Calculated properties

PBEsol gives GaZr$_{2}$Mg [P4/mmm, no. 123] (remark: without LO-TO splitting) a top zone-centre optical mode of 311 cm⁻¹. PBEsol+D3(BJ) predicts that Ba4Sn2SeS7 [P1] has an electron effective mass m* of 0.43 m₀. HISS+SOC gives Cu7Ge [Fm-3m] a theoretical band gap E$_{g}$ of 0.00 eV. r2SCAN predicts that CsH [R3m, no. 160] has an a-axis lattice constant of 4.380 Å, a unit-cell parameter c of 23.13 Å, a density of 3.471 g cm⁻³ and a mean nearest-neighbour distance of 3.170 Å. Experimentally, CsH (cubic, Fm-3m) has a density of 3.41 g/cm³.